Formula	Space group	System	Functional	Remark	Result	expt.
Mg2Au3Bi (101)	P4/mmm	d_slab = 12.7 Å	r²SCAN+SOC	doubtful: it includes the strain energy of another functional's geometry	surface energy 0.87 J m⁻²	-
Ti6C2O	P42/mnm	-	HSEsol	-	theoretical electronic band gap 0.00 eV	-
chalcopyrite copper gallium selenide	-	-	GW (G0W0 from PBE)	-	theoretical maximum gap around the Fermi energy 0.686 eV; theoretical highest occupied to lowest unoccupied eigenvalue gap 0.686 eV	band gap = 1.67 eV (chalcopyrite)
YCu3Ga2	P63/mmc	substitutional silicon impurity at the gallium site, 1 in every 12 substituted	DFT-PBEsol	-	density of states within about 0.4 eV of the Fermi energy 0.425 states/eV per atom	-
Hf5Te4	I4/m	Y substituting for Hf (12-fold site), 6.67% Y	DFT-HSE06	-	density of states within about 0.4 eV of the Fermi energy 0.460 states/eV per atom	-
Au2Sn3 (10-11)	R-3c	d_slab = 8.8 Å	DFT-r2SCAN	-	nearest-neighbor distance averaged over all atoms 2.732 Å; slab thickness between the outermost nuclei 6.264 Å; shortest nearest-neighbor distance 2.709 Å	-
SrCaScAgTe4	P2/m	-	MN15-L	-	me* 0.43 m_e	-
iridium diphosphide (010)	P21/c	d_slab = 11.6 Å	DFT-PBEsol	-	surface energy 1.99 J m⁻²	-
SbAuF6	P-1	substitutional oxygen impurity at the fluorine site (site 2 of 3), 1 in every 24 substituted	DFT-HSE06	doubtful: it includes the strain energy of another functional's geometry	substitutional energy 2.70 eV	-
La2AsSe	P4/mmm	-	DFT-HSE06	-	theoretical electronic band gap 0.00 eV	-
wolframite-type indium orthovanadate	-	substitutional scandium impurity at the vanadium site, 1 in every 4 substituted	PBEsol+SOC	-	total spin moment ms of the cell 0.001 μ_B; largest atomic spin magnetic moment 0.000 μ_B	-
Mg4Pt4Zn3In	P-43m	-	vdW-DF-cx	doubtful: it includes the strain energy of another functional's geometry	heat of formation -0.39 eV/atom	-